With HSE06, we obtain for a Si dangling bond (backed by three Si, a centre of the Pb family) with added Br near the interface of Si$_{4}$O$_{5}$N$_{2}$/Si(001) interface (distance from interface 1 into the Si: 0.9 Å) (remark: one site in one model; the site was built around H, so may be tight; a lower structure may be missing; not checked against measurements) a binding energy (positive if bound) relative to a free Br atom (charge 0 before and after) of 1.03 eV, a binding energy (positive if bound) relative to a free Br atom (Fermi level at the VBM of Si) of 1.03 eV, a binding energy (positive if bound) relative to a free Br atom (Fermi level at mid-gap of Si) of 1.03 eV and a binding energy (positive if bound) relative to a free Br atom (Fermi level at the CBM of Si) of 0.98 eV.

With HSE06, we obtain for a Si dangling bond (backed by two O and one Si) with added Br near the interface of SiO2 on Si(001) (model 2) (z = 0.9 Å into amorphous SiO$_{2}$, with z = 0 at interface 1) (remark: one site in one model; the defect moves or rebonds away from this site; the site was built around H, so may be tight; a lower structure may be missing; its depth differs with its charge; not checked against measurements) a binding energy (positive if bound) relative to a free Br atom (Fermi level at the VBM of Si) of 1.80 eV, a binding energy (positive if bound) relative to a free Br atom (Fermi level at mid-gap of Si) of 2.37 eV and a binding energy (positive if bound) relative to a free Br atom (Fermi level at the CBM of Si) of 2.93 eV.